With DFT (r2SCAN), we obtain for a Si dangling bond back-bonded to three Si atoms near the HfSiO4/Si(001) interface (0.6 Å into the Si from interface 1, the upper (001) face of Si against HfSiO4, total charge 0, reaction: Si-H + HCl → Si-Cl + H2) (remark: one path at one site in one model; only H's modes are counted; not checked against measurements) a change in forward barrier height due to zero-point energy, for hydrogen of -0.050 eV, a zero-point energy of the transition state minus that of the reactant state, with deuterium of -0.035 eV, a zero-point correction to the reverse barrier with hydrogen of 0.009 eV, a change in reverse barrier height due to zero-point energy, D case of 0.006 eV, a ZPE correction to the reaction energy (H) of -0.058 eV and a zero-point energy contribution to ΔE of reaction, with deuterium of -0.041 eV.

With transition-state theory on r2SCAN+rVV10, we obtain for a single Cr adatom on Cu(110) (remark: this method missed its lab check on barriers) a hopping rate per path in the second easiest direction at 25 °C of 1.3e-06 s⁻¹, a hopping rate per path in the second easiest direction at 100 °C of 0.0068 s⁻¹, a hopping rate per path in the second easiest direction at 250 °C of 120 s⁻¹ and a hopping rate per path in the second easiest direction at 400 °C of 26000 s⁻¹.

With r2SCAN on HSE06 geometries, we obtain for a Sc-for-Al substitution (Sc(Al)) in sapphire (Al2O3) (charge -1, spin 1/2, about C1 symmetry, nucleus: Sc with 6 O at 2.04 to 2.19 Å, part of the defect and with the most spin) a spin density integrated over the atom's Voronoi cell of 0.661 electrons.

Calculations on a shorted capacitor of tetragonal (P4mm) PbTiO3 (001) between Ag(001) electrodes (16 cation planes thick, ending in TiO2 below and PbO above, fcc Ag strained to fit the film, abrupt single-domain model, polarized toward the top interface, reached by spontaneous reversal from the opposite polarity) with r2SCAN+rVV10 (remark: the same calculation in HSE06 missed its lab check; the electrode is strained by up to 5.0%; sensitive to the k-mesh; a band edge is near the Fermi level in r2SCAN+rVV10, so carriers may spill into the film) yield an electron barrier height for polarization directed away from the interface of 1.05 eV, an n-type SBH (polarization into the interface) of 0.16 eV, a depth of the valence-band maximum below the electrode Fermi level (P away from the interface) of 0.94 eV and a φBp at the interface where P points from the film into the electrode of 1.83 eV.

With a collision-limit estimate on ωB97M(2)//PBE0-D3(BJ), we obtain for the gas-phase reaction [Ca(OMe)2]2 → 2 Ca(OMe)2 (remark: not checked against measurements) an upper-limit estimate of log10(k∞ / s⁻¹) at T = 200 °C of -7.5, an upper-limit estimate of log10(k∞ / s⁻¹) at T = 300 °C of -2.9 and an upper-limit estimate of log10(k∞ / s⁻¹) at T = 400 °C of 0.4.

With LAK + Landauer transport, we obtain for S solute at the Σ9 (114)[1-10] STGB in bcc W (at interstitial sites, 2.35 atoms nm⁻² of solute) (remark: the same calculation in r2SCAN missed its lab check on pure metals' clean boundaries; may not be converged) a RA_doped − RA_clean of 0.31 fΩ m², a RA of 1.85 fΩ m², an average electron reflection coefficient of 58.6 % and a specific Landauer conductance (per unit area) of 0.3168 ×10¹⁵ S/m².

Calculations on a Mg-for-Ni substitution (Mg(Ni)) in Ni2Al3 (P-3m1) with RPBE on r2SCAN geometries (remark: not checked against measurements) yield a solution energy of Mg relative to bulk Mg and bulk Ni of 2.51 eV.

Calculations on N2O adsorbed on Ir(111) precovered with 1.9 hfac per nm² (1.61 nm² cell, hfac: hexafluoroacetylacetonate) with rev-vdW-DF2 yield a nearest surface Ir distance from adsorbate N of 1.99 Å, a nearest surface Ir distance from adsorbate O of 2.05 Å, a length of the N–N bond in the adsorbed state of 1.21 Å and a N–O bond length in the adsorbate of 1.36 Å.

Calculations on a C atom (bonded to 3 H and Ga; one of 3 alike) of intact adsorbed GaMe3 on bare GaN(10-10) surface (1.01 nm⁻² coverage) with HSE06 ΔSCF on r2SCAN+rVV10 geometries (remark: not checked against measurements; at best metastable, as a reacted form is lower) yield a C 1s XPS chemical shift vs. gas-phase Ga(CH3)3 (C bonded to 3 H and Ga) of -1.62 eV.

With DFT (r2SCAN), we obtain for ZnO (P63mc) with Sr on 1.39% of the Zn sites (5.9×10²⁰ cm⁻³) (periodic array of neutral dopants, at the undoped r2SCAN lattice, no spin-orbit coupling) (remark: not checked against measurements) a number of free carriers per dopant atom in the host bands of 0.00.

With RPBE on r2SCAN geometries, we obtain for a Rh-for-N substitution (Rh(N)) in VN (P-6m2) (remark: not checked against measurements; may not be converged with the cell's size) a solution energy of Rh relative to bulk Rh and N2 of 8.26 eV.

Calculations on the N–O complex (N(S)–O(S)) in 2H-MoS2 (2H polytype, at the measured lattice, charge -1, C3v symmetry, local vibrational mode: the 3rd highest of 3, shared by the defect's N and O) with DFT (r2SCAN) yield a mode kinetic energy fraction on the defect O of 0.42, a mode kinetic energy fraction on the defect N of 0.30, a mode KE fraction on one Mo at 2.02 Å from defect N (max. of 3 values) of 0.07, a 2nd largest fractional contribution to the mode kinetic energy among the 3 Mo neighbours 2.02 Å away from the N of the defect of 0.06, a 3rd highest kinetic energy distribution (KED) fraction among the 3 molybdenum atoms 2.02 Å from the defect's nitrogen of 0.06 and a tilt of the defect O atom's oscillation direction away from the c-axis of 1 °.

Calculations on an In atom (bonded to 5 O; 3.66 Å from the defect) at an O vacancy (charge +2; the missing O was bonded to 2 In and 1 Zn; nearest metals In at 2.4 Å, Zn at 2.5 Å, In at 2.6 Å, In at 3.3 Å and In at 3.6 Å) in amorphous In-Ga-Zn-O (In:Ga:Zn = 10:1:1) with DFT (r2SCAN) (remark: not checked against measurements; a learned potential made the glass; the structure isn't a minimum in HSE06; includes a lasting rearrangement of the glass; without the cell's charged background, about 0.2 eV higher per unit of positive charge; with the core hole its sign may differ) yield an initial-state In 1s core-level binding energy shift relative to the In average in the defect-free film of -0.07 eV and an initial-state ΔBE(In 1s) vs. the same atom without the defect of -0.12 eV.

Calculations on the reactant-side complex (gas-phase protolysis, MoO2Cl2 + CH3CH2OH → MoO2(CH3CH2O)Cl + HCl) (singlet state) with PW6B95-D3(BJ)//ωB97X-D3(BJ) (remark: not checked against measurements) yield an enthalpy at 298 K with respect to the infinitely separated reactants of -45.1 kJ mol⁻¹.

Calculations on an O atom (neighbours Ga at 1.83 Å (which has 4 O), Ga at 1.92 Å (5 O), Ga at 2.05 Å (5 O)) in non-crystalline Ga-Zn oxide of metal composition Ga:Zn = 5:1 (pristine, quenched model 6, 1 eV broadening, energies calibrated against the measured ZnO peak) with r2SCAN with half a core hole (remark: not checked against measurements; a learned potential made the glass) yield an O K-edge absorption cross section at the 1st of 3 peaks of 1.32 Mb, a maximum cross-section σ_max of O K-edge absorption peak 2 of 3 of 0.68 Mb and an O K-edge absorption cross section at the 3rd of 3 peaks of 0.66 Mb.

With DFT-PBEsol, we obtain for the band of the O-H stretch of weakly hydrogen-bonded OH bonded to Mg and Si (one mode per cell) at the reacting site after the step Mg-O-H* + Hf(NMe2)4 → Mg-O-Hf(NMe2)3* + HNMe2 (earlier: MgCp2 binds at O-H and loses Cp as CpH, then H2O replaces the grafted group's Cp with OH, releasing CpH) on α-cristobalite SiO2(101) with 4.9 single silanols per nm² (1.6 nm² cell) (remark: the product may have lower forms) a d_avg of the bonds involved in the stretching mode of 0.987 Å.

With LAK on r2SCAN geometries, we obtain for an In atom (bonded to 4 O; to 5 O without the defect; 3.58 Å from the defect) at interstitial H (charge -1; as H on metal; nearest metals In at 1.9 Å, In at 2.0 Å, Zn at 2.7 Å, In at 2.9 Å and In at 3.5 Å) in non-crystalline In-Zn oxide of metal composition In:Zn = 5:1 (remark: such values missed their lab check, which had only other elements; a learned potential made the glass; usually not the lowest form at this charge; includes a lasting rearrangement of the glass) a nuclear quadrupole interaction constant C_Q(¹¹⁵In) of 174 MHz.

Calculations on B3-type ZnS with Mg at 25% cation-site occupancy (zero stress, one Zn36Mg12S48 special quasirandom structure (SQS)) with r2SCAN+rVV10 (remark: the same calculation in HSE06 missed its lab check) yield a theoretical bandgap energy (counting any defect levels) of 3.0 eV.

Calculations on Zn substituted for one N atom 2.1 Å below the TiN(100) surface with RPBE on rescaled rev-vdW-DF2 geometries (remark: the same calculation in rev-vdW-DF2 missed its lab check on pure metals) yield a substitution energy of Zn for N, Zn from solid Zn, N returned to gaseous NH3 minus 3/2 H2 of 5.72 eV and a segregation energy ΔE_seg referenced to a like site 4.3 Å beneath the surface (negative values favour this site) of -0.06 eV.

With DFT (r2SCAN), we obtain for Sb-doped GaAs (F-43m, 6.25% of As sites substituted, 1.4×10²¹ cm⁻³) (neutral dopants arranged periodically, cell fixed to the undoped r2SCAN cell) a mean lattice strain Δa/a on cell relaxation of 0.531 % and a (Δa/a)/N_dopant of 3.86 Å3.

Calculations on the decomposition of adsorbed SiH2Cl2 to adsorbed SiH2Cl and adsorbed Cl on silicon-terminated TaSi2(10-12) with 11.8 preadsorbed silicon atoms per square nanometer (1.53 nm² surface supercell) with rev-vdW-DF2 yield a Cl–Si distance in the transition state, breaking bond of 2.22 Å, a TS imaginary mode frequency with a frozen slab (absolute value) of 98 1/cm, a net adsorbate charge at the transition state from Bader analysis of -0.33 e and an E_ZPE(TS) − E_ZPE(IS) of -0.02 eV.

With DFT (r2SCAN), we obtain for an O atom (bonded to 1 In, 1 Ga and 1 Zn; 2.88 Å from the defect) at interstitial H (charge -1; as H on metal; nearest metals In at 1.8 Å, In at 2.2 Å, Zn at 2.8 Å, In at 3.2 Å and Ga at 3.4 Å) in amorphous In-Ga-Zn oxide (In:Ga:Zn = 3:2:1) (remark: such values missed their lab check; a learned potential made the glass; usually not the lowest form at this charge) a ¹⁷O C_Q of 3.70 MHz and an EFG tensor asymmetry of 0.41.

With PBE0-D3(BJ)/SMD//B3LYP-D4, we obtain for Si(OH)F2-CH3 Si-C bond oxidation by H2O2/F⁻(aq), cluster model of low-k organosilicate glass (3 extra waters included explicitly, relative to the preassociated etchant at 1 M, multistep oxidation path) (remark: this method missed its lab check) a complexation free energy at 25 °C (reactant complex minus separated reactants) of 6.4 kJ mol⁻¹, a Gibbs free energy of the first transition state (Si-O bond formation and H transfer) relative to the separated reactants at 25 °C of 38.2 kJ mol⁻¹, a relative Gibbs energy of the intermediate adduct (25 °C, separated reactants taken as zero) of 32.5 kJ mol⁻¹, a Gibbs energy of the second transition state relative to the separated reactants, C–O forms, Si–C breaks, O–O breaks and H transfer, 25 °C of 111.5 kJ mol⁻¹ and a product-complex free energy at 25 °C, referenced to the free reactants of -324.9 kJ mol⁻¹.

With DFT (r2SCAN), we obtain for O interstitial in an amorphous In-Ga mixed oxide (In:Ga = 1:1 by moles of metal) (where, in charge state 0, a peroxide bond joins an O lying 2.00 Å from Ga and 2.16 Å from In to an O lying 2.22, 2.34 and 2.53 Å from three In atoms) (remark: a learned potential made the glass; not checked against measurements, and a related check on crystals missed; one site in one model; includes a lasting rearrangement of the glass) a transition level (0/-2) above Ev of 0.73 eV.

Calculations on the aqueous reaction Si(NHSiH3)F2-NHSiH3 + HF + HCl (Si–N cleavage, silicon nitride cluster model) (reactants plus 3 explicit H2O, preformed etchant complex conc. 1 M, associative mechanism) with ωB97M-V/C-PCM//B3LYP-D4 (remark: this method missed its lab check) yield a ΔG‡ for Si-O bond formation via TS3 measured from the separated reactants at 25 °C of -19.8 kJ mol⁻¹, a free energy ΔG of the fourth reaction intermediate referenced to infinitely separated reactants (adduct, 25 °C) of -82.7 kJ mol⁻¹, a G(TS4) − G(separated reactants) for H transfer at 25 °C of -67.7 kJ mol⁻¹, a Gibbs free energy of the fifth intermediate (adduct) relative to the separated reactants at 25 °C of -71.6 kJ mol⁻¹, a free-energy difference at 25 °C (fifth transition state, with Si–N cleavage, minus separated reactants) of -22.5 kJ mol⁻¹ and a product-complex free energy at 25 °C, referenced to the free reactants of -80.4 kJ mol⁻¹.

With PBEsol + Landauer transport, we obtain for O at the Σ11 (113)[1-10] STGB of Al (fcc) (at interstitial sites, 7.56 atoms nm⁻² of solute) (remark: the same calculation in r2SCAN missed its lab check on pure metals' clean boundaries; may not be converged) a RA_doped − RA_clean of 0.415 fΩ m², a RA of 0.705 fΩ m², an average electron reflection coefficient of 51.6 % and a specific Landauer conductance (per unit area) of 0.7324 ×10¹⁵ S/m².

Calculations on one F atom on free-standing graphene with a divacancy rebuilt as three pentagons and three heptagons (at its landing site) with r2SCAN+rVV10 yield a highest harmonic wavenumber of the guest with the sheet frozen of 578 1/cm, a 2nd highest harmonic normal-mode frequency of the guest with all host atoms fixed of 266 1/cm and a 3rd largest harmonic wavenumber from the guest-only partial Hessian (sheet fixed) of 234 1/cm.

Calculations on layered hexagonal Al0.75Sc0.25N alloyed with Zn and Si (4.17% and 4.17% of the cation sublattice, respectively), flat layers imposed (zero stress, one Al32Sc12Si2Zn2N48 special quasirandom structure (SQS)) with DFT (LDA) (remark: not checked against measurements) yield a ΔE vs. wurtzite (B4) of 83.7 meV per formula unit.

Calculations on oxygen-doped 2H-MoS2 (P63/mmc) at a doping level of 7.7×10²⁰ atoms/cm³ (2.08% S-site substitution) (bulk layered material, ordered neutral dopants, lattice constants fixed at pristine r2SCAN+rVV10 values, SOC neglected) with HSE06 on r2SCAN+rVV10 geometries (remark: this method missed its lab check; other states lie between the host-like edges) yield a theoretical dopant-induced band-gap change ΔEg between host-derived band edges of 0.015 eV.

Calculations on an In atom (bonded to 5 O; 3.64 Å from the defect) at an O vacancy holding one H (charge -1; as H on metal; the missing O was bonded to 2 In and 2 Ga; nearest metals Ga at 1.8 Å, In at 2.4 Å, Ga at 2.5 Å, In at 3.1 Å and In at 3.3 Å) in amorphous In-Ga-Zn-O (In:Ga:Zn = 2:3:1) with HSE06 on r2SCAN geometries (remark: such values missed their lab check, which had only other elements; a learned potential made the glass; it may ionize in a larger cell; metals trap two of the electrons, and in HSE06 such forms are almost never as stable as charge +1) yield a nuclear quadrupole interaction constant C_Q(¹¹⁵In) of 211 MHz.

Calculations on Ir on Si's site in diamond cubic Si (Fd-3m) (charge -1, no free-carrier scattering, 1e20 defects/cm³) with r2SCAN + T-matrix and Boltzmann transport (remark: this method missed its lab check on dopants that give free carriers; rough, as its electronic state depends on the k-points) yield a κL (300 K, defect mass perturbation only) of 59.4 W m-1 K-1 and a κ_lat at 300 K with the defect modeled as a pure force-constant perturbation of 54.2 W m-1 K-1.

Calculations on Zn on Si's site in 4H-SiC (P63mc) (on the hexagonal site of Si, net spin 2 μB at charge 0 and 1 μB at charge -1, in a metastable form at charge 0 and -1) with hybrid DFT (HSE06) (remark: the spin is unsure; such energies were too low in their lab check) yield a vertical luminescence energy for conduction-band electron capture, initial defect charge 0 of 2.13 eV, a Franck-Condon photoionization energy for electron release from charge -1 of 2.72 eV, a vertical luminescence energy for valence-band hole capture, initial defect charge -1 of 0.42 eV and an E_abs for hole photoemission to the valence band from q = 0 (vertical) of 1.01 eV.